Computed values

Rb3RhIrI9 (P-6m2), (10-10) surface, against: TiO2 by band alignment (HSE06, as a correction to r2SCAN+rVV10) (remark: about 0.5 eV more on a face of like energy) -> energy barrier for hole transfer from rutile-phase TiO₂ calculated with HSE06 -2.59 eV, HSE06 minimum band offset relative to rutile TiO₂ -2.59 eV